First-principles data

Task: estimate the r2SCAN meta-GGA result for Sr2Pd4Ge3As (space group P-4m2).
Answer: imaginary dielectric function ε2 (interband only) at 3 eV 5.3 and imaginary dielectric function ε2 (interband only) at 5 eV 7.1

Q: What does r²SCAN+rVV10 give for As8Te3 (space group #166)?
A: The imaginary dielectric function ε2 (interband only) at 3 eV is 19 and the imaginary dielectric function ε2 (interband only) at 5 eV is 5.9.

Task: estimate the r2SCAN meta-GGA result for intermetallic Pt8ZnAl2 (space group #12).
Answer: imaginary dielectric function ε2 (interband only) at 3 eV 13 and imaginary dielectric function ε2 (interband only) at 5 eV 6.0

Task: estimate the r2SCAN meta-GGA result for the lanthanum yttrium sulfide LaY4S6 (space group #63).
Answer: imaginary dielectric function ε2 (interband only) at 0.5 eV 29, imaginary dielectric function ε2 (interband only) at 0.75 eV 12, imaginary dielectric function ε2 (interband only) at 1 eV 7.5, imaginary dielectric function ε2 (interband only) at 1.25 eV 4.5, imaginary dielectric function ε2 (interband only) at 1.5 eV 5.7 and imaginary dielectric function ε2 (interband only) at 2 eV 2.8

Q: What does r²SCAN+rVV10 give for ordered BiSb0.5As1.5 (space group #59)?
A: The imaginary dielectric function ε2 (interband only) at 0.5 eV is 335, the imaginary dielectric function ε2 (interband only) at 0.75 eV is 317, the imaginary dielectric function ε2 (interband only) at 1 eV is 136, the imaginary dielectric function ε2 (interband only) at 1.25 eV is 77, the imaginary dielectric function ε2 (interband only) at 1.5 eV is 51 and the imaginary dielectric function ε2 (interband only) at 2 eV is 20.

Q: What does r2SCAN meta-GGA give for intermetallic Mg2RuIn (space group #71)?
A: The imaginary dielectric function ε2 (interband only) at 3 eV is 17 and the imaginary dielectric function ε2 (interband only) at 5 eV is 8.6.

Q: What does r2SCAN meta-GGA give for Sr2AlIrO6 (space group Fm-3m)?
A: The imaginary dielectric function ε2 (interband only) at 3 eV is 2.2 and the imaginary dielectric function ε2 (interband only) at 5 eV is 0.91.

Task: estimate the r2SCAN meta-GGA result for intermetallic Nb14WIr (space group #65).
Answer: imaginary dielectric function ε2 (interband only) at 3 eV 19 and imaginary dielectric function ε2 (interband only) at 5 eV 20

Q: What does r2SCAN meta-GGA give for LaIrGa (space group Pnma)?
A: The imaginary dielectric function ε2 (interband only) at 0.5 eV is 55, the imaginary dielectric function ε2 (interband only) at 0.75 eV is 42, the imaginary dielectric function ε2 (interband only) at 1 eV is 41, the imaginary dielectric function ε2 (interband only) at 1.25 eV is 34, the imaginary dielectric function ε2 (interband only) at 1.5 eV is 27 and the imaginary dielectric function ε2 (interband only) at 2 eV is 18.

Task: estimate the r²SCAN+rVV10 result for MgHf4Te8 (space group R-3m).
Answer: imaginary dielectric function ε2 (interband only) at 3 eV 4.2 and imaginary dielectric function ε2 (interband only) at 5 eV 11

Task: estimate the r2SCAN meta-GGA result for FeNi5Cu2 (space group I4/mmm).
Answer: imaginary dielectric function ε2 (interband only) at 0.5 eV 47, imaginary dielectric function ε2 (interband only) at 0.75 eV 51, imaginary dielectric function ε2 (interband only) at 1 eV 47, imaginary dielectric function ε2 (interband only) at 1.25 eV 35, imaginary dielectric function ε2 (interband only) at 1.5 eV 34 and imaginary dielectric function ε2 (interband only) at 2 eV 24

Q: What does r2SCAN meta-GGA give for the zinc aluminum germanide Zn3Al12Ge (space group #123)?
A: The imaginary dielectric function ε2 (interband only) at 3 eV is 7.9 and the imaginary dielectric function ε2 (interband only) at 5 eV is 1.5.

Q: What does r2SCAN meta-GGA give for NiPdAl2 (space group P4/mmm)?
A: The imaginary dielectric function ε2 (interband only) at 0.5 eV is 17, the imaginary dielectric function ε2 (interband only) at 0.75 eV is 7.5, the imaginary dielectric function ε2 (interband only) at 1 eV is 6.6, the imaginary dielectric function ε2 (interband only) at 1.25 eV is 3.2, the imaginary dielectric function ε2 (interband only) at 1.5 eV is 2.5 and the imaginary dielectric function ε2 (interband only) at 2 eV is 4.2.

Task: estimate the r2SCAN meta-GGA result for ordered Sr0.5Ca0.5PdSn2 (space group #38).
Answer: imaginary dielectric function ε2 (interband only) at 3 eV 14 and imaginary dielectric function ε2 (interband only) at 5 eV 6.0

Q: What does r2SCAN meta-GGA give for TaNb2Al2 (space group P4/mbm)?
A: The imaginary dielectric function ε2 (interband only) at 3 eV is 16 and the imaginary dielectric function ε2 (interband only) at 5 eV is 11.

Task: estimate the r2SCAN meta-GGA result for intermetallic Y2Pd3Au4 (space group #12).
Answer: imaginary dielectric function ε2 (interband only) at 3 eV 13 and imaginary dielectric function ε2 (interband only) at 5 eV 7.7